Simulation summary

According to RPBE//r²SCAN+rVV10, the reaction AlCl2* + F* + HCl(g) → AlCl3* + HF(g) at a top Al atom (originally bonded to 2 O and 2 F) on a-Al₂O₃ surface, F surface density 7.2 nm⁻² (periodic surface cell, 1.11 nm² in area) (remark: not checked against measurements; a state may be metastable; one patch of a glass that a learned potential made; the surface is metastable, as it has a lower form) has a ΔE of ligand uptake of 1.18 eV.
According to r²SCAN+rVV10, the reaction In* + F* + Sn(acac)2(g) → In(acac)* + SnF(acac)(g) at a top In atom (originally bonded to 3 O and 3 F) on fluorinated bixbyite In₂O₃(111) with 3.4 F/nm² (periodic surface cell, 1.78 nm² in area) (remark: not checked against measurements; a state may be metastable) has a ΔE of ligand uptake of -0.55 eV.
At the rev-vdW-DF2//r²SCAN+rVV10 level, the reaction Ga* + F* + HI(g) → GaI* + HF(g) at a top Ga atom (originally bonded to 5 F) on fivefold site on the (011̄2) surface of GaF₃ (periodic surface cell, 2.01 nm² in area) (remark: not checked against measurements; a state may be metastable) shows a ΔE of ligand uptake of -0.40 eV.
At the HSE06-D3(BJ)//r²SCAN+rVV10 level, the reaction Sn* + F* + Hhfac(g) → Sn(hfac)* + HF(g) at a top Sn atom (originally bonded to 5 O and 1 F) on fluorinated rutile SnO₂(110) slab with 9.3 surface F per nm² (periodic surface cell, 1.29 nm² in area) (remark: not checked against measurements; sensitive to the slab's thickness) shows a ΔE of ligand uptake of 0.39 eV.
At the HSE06-D3(BJ)//r²SCAN+rVV10 level, the reaction Al* + F* + H(Me2amd)(g) → Al(Me2amd)* + HF(g) (Me2amd = N,N'-dimethylacetamidinate) at a top Al atom (originally bonded to 5 F) on amorphous AlF3 (1.39 nm² cell) (remark: not checked against measurements; one site of one small amorphous model) shows a ΔE of ligand uptake of -0.06 eV.
According to RPBE//r²SCAN+rVV10, the reaction Mg* + F* + HNMe2(g) → Mg(NMe2)* + HF(g) at a top Mg atom (originally bonded to 5 F) on MgF2(110) (1.58 nm² cell) (remark: not checked against measurements) has a ΔE of ligand uptake of 2.93 eV.
At the rev-vdW-DF2//r²SCAN+rVV10 level, the reaction Ni* + Cl* + H(Me2amd)(g) → Ni(Me2amd)* + HCl(g) (Me2amd = N,N'-dimethylacetamidinate) at a top Ni atom (originally bonded to 5 Cl) on NiCl₂(101̄4) facet (periodic surface cell, 1.44 nm² in area) (remark: not checked against measurements; its electronic state is in doubt) shows a ΔE of ligand uptake of -0.01 eV.
According to r²SCAN+rVV10, the reaction Hf* + F* + H(Me2amd)(g) → Hf(Me2amd)* + HF(g) (Me2amd = N,N'-dimethylacetamidinate) at a top Hf atom (originally bonded to already come out onto the surface, 6.3 Å from its site, and has 6 F) on F-terminated m-HfO₂(1̄11) (18.3 F nm⁻²) (rebuilt surface structure, A_cell = 1.31 nm²) (remark: not checked against measurements; the surface has many rebuilt forms, and lower ones may exist; the surface is metastable, as it has a lower form) has a ΔE of ligand uptake of -0.04 eV.